Simulation summary

mTASK run on PdCuAl2 in Fm-3m, no. 225, (110) facet, 12.7 Å thick finished: workfunction = 4.5 eV
vdW-DF3-opt2 run on Ba2V2O7 in C2/m, no. 12 finished: CBM effective mass = 2.25 m_0
LDA run on PbMnBr4 in P2/m, no. 10, nanosheet, 1-layer-thick film finished: calculated band gap Eg = 2.0 eV
SevenNet-0 (machine-learned potential) run on LaNi4Ga6 in P-6m2 finished: elastic modulus C44 = 29.03 GPa, maximum phonon frequency at Γ (simulation cell) = 218.5 1/cm, polycrystalline Poisson's ratio ν (Hill average) = 0.393, polycrystalline longitudinal sound velocity = 4.437 km s⁻¹, speed of sound (shear waves, polycrystal) = 1.864 km s⁻¹, Debye temperature ΘD from the average sound velocity = 252.2 K
revPBE0 run on Cd4Se3Te in Pc, no. 7 finished: calculated largest Eg near the Fermi energy = 2.185 eV, calculated occupied-unoccupied gap = 2.185 eV
HISS run on CsTlTeSe2 in C2/m, (010) surface, 8.1 Å film finished: calculated Eg (direct) = 0.671 eV
HSE06 run on MgHgZn4Te6 in P3m1, no. 156 finished: formation energy per atom = -0.6 eV per atom
MACE-MPA-0 (machine-learned potential) run on 3R-ScCuO2, Sr_Sc defect, on 1 of 7 sublattice sites finished: substitutional energy = 3.0 eV
rev-vdW-DF2 run on RuIr in Cm, no. 8 finished: DOS near EF (about ±0.4 eV) = 0.937 states/eV per atom
GGA-PBEsol run on V7Cr in I4/mmm, no. 139, Nb_Cr defect, on 1 of 4 sublattice sites finished: DOS near EF (about ±0.4 eV) = 1.512 states/eV per atom
r²SCAN run on D03 Mn3Si, Pd_Si defect, on 1 of 8 sublattice sites finished: lattice parameter a = 5.980 Å, average bond length at the dopant site (8 nearest neighbors) = 2.664 Å, ΔV_atom/V_atom = 23.65 %
PBEsol+U run on MgNiO3 in R-3 finished: calculated largest Eg near the Fermi energy = 1.625 eV, calculated occupied-unoccupied gap = 1.625 eV
r²SCAN run on RaI4 in P-1, no. 2, Te_I defect (site 2 of 4), on 1 of 24 sublattice sites (remark: doubtful: the cells may differ in a second way, such as a distortion that only some of them made, so their differences needn't come from the stated change) finished: lattice parameter a = 6.300 Å, unit cell dimension b = 8.681 Å, cell length c = 9.438 Å, ΔV_atom/V_atom = 4.444 %
GGA-PBEsol run on InGa2Sb3 in Cmc2_1, no. 36, (110) facet, 4.3 Å thick finished: EA = 3.8 eV
rMS-RPBEl run on PdAl3 in P21/m finished: DOS near EF (about ±0.4 eV) = 0.272 states/eV per atom
HISS run on GdAuSn in P6_3mc, no. 186, (10-10) facet, 12.1 Å thick finished: magnetic moment per atom = 2.4 μ_B/atom
LDA run on NaPt3O4 in Pm-3n, no. 223, Mn_Pt defect, on 1 of 12 sublattice sites (remark: doubtful: it includes the strain energy of another functional's geometry) finished: substitutional energy = -1.9 eV
HISS run on MnZnSnSe4 in Imma finished: largest local magnetic moment (spin contribution) = 4.587 μB
SCAN0 run on hexagonal Ga2S3 in P6_1, no. 169 finished: calculated largest Eg near the Fermi energy = 3.884 eV, calculated occupied-unoccupied gap = 3.884 eV [experiment: Ga2S3 (Cc): band gap = 2.8 eV]
HSE06 run on Ag2SiS3 in Cmc21, (100) surface, 17.1 Å film finished: EA = 3.6 eV
GGA-PBEsol run on MgZnO2 in P-42_1m, no. 113, Zn_Mg[0] defect (site 2 of 2), 32 atoms per supercell, pure elements as reference finished: E_form = 2.3 eV
MVS run on Co2PdAl3 in P4/mmm, neutral Pd vacancy, 24-atom cell finished: DOS near EF (about ±0.4 eV) = 0.442 states/eV per atom
r²SCAN run on Ta3Nb2N5 in P-6m2, no. 187, V_N[0] defect (next to 6 Nb), cell size N_atoms = 40 finished: DOS near EF (about ±0.4 eV) = 0.185 states/eV per atom
GGA-PBEsol run on CsK2AsO4 in I-42m, no. 121, (100) facet, 15.9 Å thick finished: specific surface energy = 0.3 J m⁻²
HSE06 run on CsMnVCl6 in P312, no. 149, (11-20) facet, 12.6 Å thick finished: EA = 4.8 eV
PBEsol+DMFT run on lacunar spinel V4GaSe8 in F-43m, no. 216, (001) facet, 5.0 Å thick finished: largest persistent d-electron local moment in the paramagnet = 1.042 μB, instantaneous d-shell moment (maximum over sites) = 2.030 μB, mass enhancement m*/m = 2.519
r²SCAN run on double perovskite Cs2NaYbCl6, Br_Cl defect, on 1 of 24 sublattice sites finished: DOS near EF (about ±0.4 eV) = 1.549 states/eV per atom
HSE06 run on Zn11CdS2Se10 in P1, no. 1, short dopant–dopant distance (remark: doubtful: the reference from which the result counts may be unsound) finished: pair interaction energy (negative = attractive) = -0.038 eV
HSE06 run on W3MoSe2Te6 in P-6m2, no. 187, V_Te[0] defect (site 1 of 3), 36 atoms per supercell, pure elements as reference (remark: doubtful: it includes the strain energy of another functional's geometry) finished: E_form = 2.6 eV
GGA-PBEsol run on SrRu2Ge2 in I4/mmm, no. 139, (101) facet, 7.9 Å thick finished: DOS near EF (about ±0.2 eV) = 0.837 states/eV per atom
BEEF-vdW run on Sc3Pd2Zn, film with its surfaces parallel to the (110) planes, around 9 angstroms thick, outermost palladium swapped out for gold finished: calculated band gap Eg = 0.0 eV
HSE06 run on Li4CuNCl2 in Immm, no. 71, (010) facet, 14.7 Å thick finished: ionisation energy = 2.3 eV